Calculations on BH3 adsorbed on bare W(110) (coverage 0.88 per nm², intact) with r²SCAN+rVV10 yield a minimum B-W distance between adsorbate B and surface W of 2.27 Å, a minimum H-W distance between adsorbate H and surface W of 1.95 Å and a largest change in B-H bond length on adsorption of 0.105 Å.